{"formula": "CsAgS3", "sg": "C2/c, #15", "xc": "DFT (PBEsol)", "calculated bandgap [eV]": 1.07}
{"formula": "Ir2Co(100) slab", "sg": "C2/m, #12", "case": "14.0 Å film", "xc": "BLYP", "remark": "doubtful: it includes the strain energy of another functional's geometry", "γ_surf [J m-2]": 2.20}
{"formula": "Zn5S2Se3", "sg": "Cm, #8", "case": "Ga substituting for Zn (site 3 of 3), 1 in 15", "xc": "OFR2", "remark": "doubtful: the moment doesn't fit the electron count, so bands are partly filled on this k-mesh", "net magnetic moment of the simulation cell (spin only) [μ_B]": 0.889, "highest spin moment of any atom [μ_B]": 0.240}
{"formula": "Co4B6O13", "sg": "I-43m, #217", "case": "neutral interstitial Cu, 46-atom cell", "xc": "r2SCAN+rVV10", "remark": "not the ground state", "net magnetic moment of the simulation cell (spin only) [μ_B]": 23, "highest spin moment of any atom [μ_B]": 2.557}
{"formula": "Mg3Au2In3Ge", "sg": "Cm, #8", "xc": "r2SCAN meta-GGA", "DOS within ~0.4 eV of EF [states/eV per atom]": 0.313}
{"formula": "Ca4Co4SiGeN2", "sg": "C2/m, #12", "xc": "DFT (PBEsol)", "E_f [eV per atom]": -0.68}
{"formula": "Sc4AgIn2Ga", "sg": "R-3m, #166", "xc": "HSE06 hybrid DFT", "DOS within ~0.2 eV of EF [states/eV per atom]": 0.571}
{"formula": "Fe4Rh5Zn(110) slab", "sg": "P4/mmm, #123", "case": "8.4 Å film", "xc": "r2SCAN meta-GGA", "mean nearest-neighbour (NN) spacing [Å]": 2.530, "distance between the top and bottom atomic planes of the slab [Å]": 6.576, "shortest interatomic distance [Å]": 2.470}
{"formula": "Sn5Se6(010) slab", "sg": "C2/m, #12", "case": "6.1 Å film", "xc": "r2SCAN meta-GGA", "remark": "doubtful", "DOS within ~0.2 eV of EF [states/eV per atom]": 0.323}
{"formula": "ScAuSn", "sg": "P63mc", "xc": "r2SCAN meta-GGA", "DOS within ~0.2 eV of EF [states/eV per atom]": 0.225}
{"formula": "Pb2CdSnSe4(11-20) slab", "sg": "R3m, #160", "case": "10.5 Å film", "xc": "DFT (PBEsol)", "ionisation energy [eV]": 4.64}
{"formula": "RuCo4Ni(010) slab", "sg": "Amm2, #38", "case": "7.5 Å film", "xc": "HSE06 hybrid DFT", "DOS within ~0.2 eV of EF [states/eV per atom]": 0.283, "spin polarisation in the vicinity of the Fermi level [%]": -28.76, "highest spin moment of any atom [μ_B]": 2.231}